Simulation summary

Within DFT (PBEsol), Co8Ir (I4/mmm) is found to have an electron–phonon transport coupling constant λtr for minority-spin carriers of 0.90.
MnFe7 (Im-3m) was studied in DFT (PBEsol), where its electron–phonon transport coupling constant λtr for minority-spin carriers equals 0.30.